Within HSE06, holes in MoTmO4Cl (C2/m) is found to have a highest power factor over relaxation time (300 K) of 28 ×10¹⁰ W/(m K² s), a highest power factor over relaxation time (600 K) of 38 ×10¹⁰ W/(m K² s) and a highest power factor over relaxation time (900 K) of 43 ×10¹⁰ W/(m K² s).

Rh6SrAs4 (P-6m2) was studied in r²SCAN, where its energy of formation equals -0.7 eV per atom.

Within r2SCAN+rVV10, C8H8CoN4O2S2 (P21/c) is found to have a mean on site force constant (Co) of 147 N/m, a mean on site force constant (C) of 805 N/m, a mean on site force constant (O) of 316 N/m, a mean on site force constant (N) of 716 N/m, a mean on site force constant (H) of 227 N/m and a mean on site force constant (S) of 221 N/m.

double perovskite TaLa2LiO6 was studied in r²SCAN (remark: without LO-TO splitting), where its top optical phonon equals 737 cm⁻¹.

Within r2SCAN with spin–orbit coupling, holes in β-WSi2 (remark: The undoped crystal's own electrons and holes change the coefficient by 10 μV/K or more up to 10¹⁹ per cm³ at 300 K, up to 10²⁰ at 600 K and up to 10²⁰ at 900 K, and the second set's often at heavier doping and lower temperature too. Those values, of which some even have their sign reversed, hang on the gap, and on giving electrons and holes the same relaxation time. HSE06 gives these bands a gap of 0.41 eV) is found to have a Seebeck coefficient at 900 K (doping 1e+18 per cm³) of 8 μV/K, a Seebeck coefficient at 900 K (doping 1e+19 per cm³) of 21 μV/K, a Seebeck coefficient at 900 K (doping 1e+20 per cm³) of 122 μV/K and a Seebeck coefficient at 900 K (doping 1e+21 per cm³) of 120 μV/K.

Within r²SCAN, Y3LaO6 (C2) (remark: signs depend on the cell's orientation) is found to have an ions' part of the Pockels coefficient (r22) of -0.31 pm/V, an ions' part of the Pockels coefficient (r61) of 0.18 pm/V, an ions' part of the Pockels coefficient (r32) of -0.23 pm/V, an ions' part of the Pockels coefficient (r43) of -0.16 pm/V, an ions' part of the Pockels coefficient (r41) of 0.09 pm/V and an ions' part of the Pockels coefficient (r52) of 0.05 pm/V.

Within r²SCAN, YPdF5 (P-1) is found to have a vibrational free energy (50 K) of 46 meV/atom, a vibrational free energy (100 K) of 43 meV/atom, a vibrational free energy (200 K) of 26 meV/atom, a vibrational free energy (298 K) of 1 meV/atom, a vibrational free energy (600 K) of -117 meV/atom and a vibrational free energy (1000 K) of -330 meV/atom.

Within HSE06 with spin–orbit coupling, holes in ZnCu2SiS4 (Pmn21) is found to have a Seebeck coefficient at 900 K (doping 1e+18 per cm³) of 705 μV/K, a Seebeck coefficient at 900 K (doping 1e+19 per cm³) of 507 μV/K, a Seebeck coefficient at 900 K (doping 1e+20 per cm³) of 315 μV/K and a Seebeck coefficient at 900 K (doping 1e+21 per cm³) of 157 μV/K.